alpha-Al2O3 (R-3c), As on O's site, neutral, 1 unpaired electron; DFT-HSE06; distance from As to Al (the 2 nearest Al) 2.14 Å; stretching force constant between As and Al (the 2 nearest Al) 20.1 eV/Å²; distance from As to Al (the 3rd to 4th nearest Al) 2.27 Å; stretching force constant between As and Al (the 3rd to 4th nearest Al) 10.9 eV/Å²